Li6UO6 in R-3m, +1% biaxial strain in the (0001) plane / DFT-HSE06 (remark: doubtful) / electron effective mass 9.04 m_e
monoclinic PuAg2Cl6 in C2/m, no. 12 / DFT-PBEsol (remark: doubtful: the gap is so narrow that the bands may be inverted) / electron effective mass 5.08 m_e
K2LaNb5O15 in P4/mbm, -3.6% biaxial strain in the (001) plane / BEEF-vdW / electron effective mass 0.71 m_e
tetragonal HfO2, +1.6% uniaxial strain along [110] / WC / electron effective mass 0.80 m_e
InAl5N6 in P3m1 / DFT-PBEsol / electron effective mass 0.36 m_e
tetragonal NbBiO4 in I4_1/amd, no. 141 / DFT-HSE06 / electron effective mass 0.49 m_e
GaBN2 in Aem2, at 2 GPa / r2SCAN+rVV10 (remark: doubtful) / electron effective mass 0.79 m_e
rhombohedral PdCa4S6 in R-3c, no. 167 / mBJ / electron effective mass 0.37 m_e
orthorhombic CdAs2 in Pna2_1, no. 33 / LAK / electron effective mass 0.20 m_e [observed: CdAs2 (I4122): electron mass = 0.2 m_e]
MgAgCl3 in R-3 / DFT-r2SCAN / electron effective mass 0.36 m_e
monoclinic C18H8N4O2 in C2/m, no. 12 / rVV10 (remark: doubtful) / electron effective mass 1.32 m_e
monoclinic Si6H14O5 in C2, no. 5, at 3 GPa / HLE16 / electron effective mass 1.28 m_e